Simulation summary

Crystal & Space group & System & Method & Lattice constant a [Å] & Lattice constant c [Å] & Density [g/cm³] & Mean distance to the nearest neighbour [Å] & Shortest distance from Ga to its first shell of neighbours [Å] & Longest distance from Ga to its first shell of neighbours [Å] \\
\hline
Ga3AlN4 & P3m1 & (0001) in-plane biaxial strain of +2% & DFT-PBEsol & 3.228 & 10.18 & 5.282 & 1.944 & 1.961 & 1.964 \\